Simulation summary

With transition-state theory with Eckart tunneling on PBE0-D3(BJ)//ωB97X-D3(BJ), we obtain for the ligand-exchange reaction SiH2(CH3)2 + SiH4 → SiH3CH3 + SiH3CH3 in the gas phase (remark: not checked against measurements) a log10 of the rate constant in cm³ molecule⁻¹ s⁻¹ (100 °C, high-pressure limit) of -51.9, a log10 of the rate constant in cm³ molecule⁻¹ s⁻¹ (200 °C, high-pressure limit) of -43.7, a log10 of the rate constant in cm³ molecule⁻¹ s⁻¹ (300 °C, high-pressure limit) of -38.4 and a log10 of the rate constant in cm³ molecule⁻¹ s⁻¹ (400 °C, high-pressure limit) of -34.6.

With ωB97X-D3(BJ), we obtain for the first-order saddle point on the gas-phase ligand-exchange pathway from TaH2(CH3O)3 + AlH3 to TaH3(CH3O)2 + AlH2(CH3O) (on the singlet surface) a Ta-O distance (breaking bond) of 1.97 Å, a Ta-O Mayer bond order (breaking bond) of 0.84, a Al-H distance (breaking bond) of 1.81 Å, a Al-H Mayer bond order (breaking bond) of 0.34, a Ta-H distance (forming bond) of 1.86 Å and a Ta-H Mayer bond order (forming bond) of 0.60.

With RPBE//rev-vdW-DF2, we obtain for SiHCl3* → SiCl3* + H* on Si-terminated RhSi(011) (MnP type, b < a < c) with 20.2 Rh nm⁻² preadsorbed (periodic surface cell of 1.58 square nanometres) (remark: the path may rise further; only an estimate, as no saddle converged; further bonds break past the saddle) an energy of the transition state relative to the gas-phase reactant of 0.52 eV.

With optB88-vdW//rev-vdW-DF2, we obtain for the reaction 13 Al(CH3CH(CH2)CH3)3(g) + 9 Cu(P(CH3)3)Cp(g) → Cu9Al4(s) + 9 Al(CH3CH(CH2)CH3)2Cp(g) + 21 CH3C(CH2)CH3(g) + 9 P(CH3)3(g) + 21/2 H2(g) (remark: this method missed its lab check, putting depositions too far uphill) an electronic reaction energy of 6.22 eV, a reaction free energy with each gas at 1 bar (200 °C) of -15.80 eV, a reaction free energy with each gas at 1 bar (300 °C) of -19.69 eV and a reaction free energy with each gas at 1 bar (400 °C) of -23.59 eV.

With BEEF-vdW on rescaled rev-vdW-DF2 geometries, we obtain for a single Nb-for-N substitution in the top atomic plane of a TiN(100) slab (Nb shifts off the site during geometry optimization) (remark: the same calculation in rev-vdW-DF2 missed its lab check on pure metals) a substitution energy (Nb taken from solid Nb, N returned to gaseous NH3 minus 3/2 H2) of 5.03 eV and a segregation energy (from the like site 4.3 Å deep, negative if this site is favored) of -5.31 eV.

With r2SCAN molecular dynamics, we obtain for one impact of a neutral 50 eV Ar atom on p(2×2) buckled-dimer model of the bare Si0.5Ge0.5(100) surface (incidence angle 55° to the normal, impact parameters 1.65 Å (Ge, at the top) and 1.99 Å (Ge, 1.5 Å below the top), 0 K, depth zero at the highest host atom, positive inward, negative outward) (remark: one trajectory, not a mean) a kinetic energy of the slab (at 121.2 fs) of 6.48 eV, a kinetic energy of the slab (at 162.3 fs) of 4.94 eV and a kinetic energy of the slab (at 540.3 fs) of 3.45 eV.

Calculations on H2 dissociation (H2* → 2 H*) on Mo(110) with 3.6 preadsorbed PF3 per nm² (periodic surface cell of 1.12 square nanometres) with harmonic transition-state theory on r2SCAN+rVV10//rev-vdW-DF2 (remark: the same calculation in rev-vdW-DF2 missed its lab check on clean surfaces' barriers) yield a log10 of the backward rate constant in s⁻¹ (300 °C, per site at unit coverages) of 3.3.

With HSE06+D3(BJ), we obtain for a W vacancy near the interface of amorphous HfO2 on monolayer WS2 (3.1 Å into the monolayer WS2 from interface 2, at a site bonded to 6 S) (remark: one site in one model; one charge is only metastable; includes a wider rearrangement of the stack; not converged with the cell's size; a broken-symmetry spin state; this method missed its lab check) a transition level above valence band of monolayer WS2 (+4/+3) of -0.33 eV, a transition level below conduction band of monolayer WS2 (+4/+3) of 2.40 eV, a transition level above valence band of amorphous HfO2 (+4/+3) of 1.02 eV and a transition level below conduction band of amorphous HfO2 (+4/+3) of 4.54 eV.